Q: What does DFT-r2SCAN give for Mg₂NiIn (#194)?
A: The electrons per atom (filled shells, Ni 3d) is 9.0, the band centre from the Fermi level (filled shells, Ni 3d) is -1.52 eV, the electrons per atom (filled shells, In 5s) is 1.5, the band centre from the Fermi level (filled shells, In 5s) is -5.78 eV, the electrons per atom (filled shells, In 5p) is 3.1 and the band centre from the Fermi level (filled shells, In 5p) is -2.63 eV.

Q: What does DFT-r2SCAN give for Pd₅Cu₆Au (#65)?
A: The computed band gap with spin-orbit coupling is 0.00 eV.

Q: What does r2SCAN+U give for LiMn₂O₂(PO₄)₂ (#1)?
A: The mean Bader charge (Li) is 0.91 e, the mean Bader charge (Mn) is 2.12 e, the mean Bader charge (P) is 3.89 e and the mean Bader charge (O) is -1.29 e.

Q: What does DFT-r2SCAN give for Ti3Nb4Mo2 (C2/m)?
A: The permittivity at 633 nm (ε1) is -4.6 and the permittivity at 633 nm (ε2) is 27.

Task: estimate the DFT-r2SCAN result for Ce₅Cm₃N₈ (#166).
Answer: mean Bader charge (Ce) 1.79 e, mean Bader charge (Cm) 1.69 e and mean Bader charge (N) -1.76 e

Task: estimate the r2SCAN+rVV10 shifted to the HSE06 gap result for CsSmSiS4 (P212121) (remark: 4f levels left out).
Answer: onset of direct absorption at 1 per μm 4.04 eV, computed onset above band gap 0.22 eV, onset of direct absorption at 10 per μm 4.43 eV, direct absorption at 589 nm 0.00 per μm and efficiency of an ideal solar cell 0.5 μm thick by direct absorption 0.1 %

Q: What does r2SCAN+rVV10 give for olivine-type Ca₂GeS₄?
A: The hole mass (along b) is 1.0 m_e, the hole mass (along c) is 3.3 m_e and the hole mass (along a) is 4.6 m_e.

Q: What does DFT-r2SCAN give for ZrTa₈Nb₂ (#12)?
A: The unscreened plasma energy of free electrons is 6.25 eV, the least unscreened plasma energy over polarisations is 5.47 eV, the lowest plasmon is 21.15 eV, the plasmonic quality −ε1/ε2 at 633 nm is 0.63, the sunlight absorbed by an opaque piece is 31 % and the daylight through a 10 nm film is 41 %.

Q: What does DFT-HSE06 give for K₃CoO₃ (#176)?
A: The sizes of the largest moments within atomic spheres (Co) is 2.72 μB and the sizes of the largest moments within atomic spheres (O) is 0.32 μB.

Task: estimate the DFT-r2SCAN result for Hf2NiAu3 (P4mm).
Answer: mean Bader charge (Hf) 1.82 e, mean Bader charge (Ni) -0.53 e and mean Bader charge (Au) -1.04 e

Q: What does DFT-r2SCAN give for Cu₂ScO₄ (#15)?
A: The gap slope with pressure is -4.3 meV/GPa, the computed gap slope with log volume is 0.80 eV, the computed least direct gap slope with log volume is 1.00 eV, the log moment slope with log volume is 0.16 and the hydrostatic bulk modulus is 186 GPa.

Q: What does DFT-r2SCAN give for Sc₅Se₅S₂ (#12)?
A: The formation energy is -1.97 eV per atom.

Q: What does DFT-r2SCAN give for CaAu3In2 (P6/mmm)?
A: The nearest neighbours (Au–In) is 2.81 Å and the nearest neighbours (Ca–In) is 3.39 Å.

Task: estimate the DFT-r2SCAN result for ZrHg₃ (#221).
Answer: field gradient Vzz (Zr) 0.00 ×10²¹ V/m²

Q: What does r2SCAN+rVV10 give for ordered YTe₀.₅Se₀.₁₂₅S₀.₃₇₅ (#166)?
A: The mean interband ε2 from 800 to 2500 nm is 25.

Task: estimate the DFT-r2SCAN result for Rb₃Sn₂(SO₄)₂Cl₃ (#12).
Answer: mean electron effective mass 1.30 electron masses

Task: estimate the DFT-r2SCAN result for MgHf₂Zn₆ (#191).
Answer: interband ε2 (3 eV) 14 and interband ε2 (5 eV) 8.0

Q: What does DFT-r2SCAN give for Sr₃Mg₂Cu₄ (#12)?
A: The colour CIELAB (L*) is 87, the colour CIELAB (a*) is -2, the colour CIELAB (b*) is 8 and the colour CIELAB (C*) is 8.

Task: estimate the r2SCAN+rVV10 result for Ba4CaLa3Te8 (R-3m).
Answer: plasma frequency 3.19 eV, rms Fermi velocity 6.13 ×10⁵ m/s and resistivity times mean free path 30.3 ×10⁻¹⁶ Ω m²

Q: What does r2SCAN+rVV10 give for CsK₂Sb (#225)?
A: The electrons per atom (filled shells, Sb 5p) is 4.8 and the band centre from the valence band top (filled shells, Sb 5p) is -0.41 eV.

Q: What does DFT-r2SCAN give for Ca₃Si₃O₈(OH)₂ (#2)?
A: The computed band gap is 5.53 eV.

Q: What does r2SCAN+rVV10 give for Ba₆Te₅Se (#12)?
A: The nearest neighbours (Ba–Se) is 3.38 Å and the nearest neighbours (Ba–Te) is 3.47 Å.

Q: What does DFT-r2SCAN give for AmPO4 (P21/c)?
A: The volume is 12.2 Å³ per atom.

Task: estimate the DFT-r2SCAN result for LiYSiO₄ (#62).
Answer: field gradient Vzz (Li) -0.062 ×10²¹ V/m², field gradient's asymmetry (Li) 0.42, quadrupole coupling size (Li) 0.060 MHz, highest NQR line (Li) 0.031 MHz, field gradient Vzz (Y) 8.29 ×10²¹ V/m² and field gradient's asymmetry (Y) 0.19

Q: What does r2SCAN+rVV10 give for (H3O)Ag(HSO4)2 (P21/c)?
A: The mean electron effective mass is 0.56 electron masses.

Task: estimate the r2SCAN+rVV10 result for C₂H₈N₂O₃Pt (#19).
Answer: nearest neighbours (N–H) 1.02 Å, nearest neighbours (H–C) 1.10 Å, nearest neighbours (C–O) 1.24 Å and nearest neighbours (Pt–O) 2.02 Å

Task: estimate the r2SCAN+rVV10 result for KTlCl₄ (#88).
Answer: distance to the next valence band 0.00 eV

Q: What does DFT-r2SCAN give for KLuP₂O₇ (#14)?
A: The formation energy is -2.89 eV per atom.

Q: What does r2SCAN+U give for Bi₂CoO₆ (#58)?
A: The nearest neighbours (Co–O) is 1.88 Å and the nearest neighbours (Bi–O) is 2.14 Å.

Q: What does r2SCAN+rVV10 give for CoPdTe4 (C2/m)?
A: The states at the Fermi level is 0.31 per eV per atom.

Task: estimate the r2SCAN+rVV10 result for Na₂CdGeSe₄ (#5).
Answer: energy above hull 20 meV/atom, cohesive energy 3.14 eV/atom and density 4.38 g/cm³

Task: estimate the DFT-r2SCAN result for Sr₃Sn₂S₇ (#55).
Answer: gap slope with pressure 23.0 meV/GPa, computed gap slope with log volume -1.06 eV, computed least direct gap slope with log volume -1.72 eV and hydrostatic bulk modulus 46.0 GPa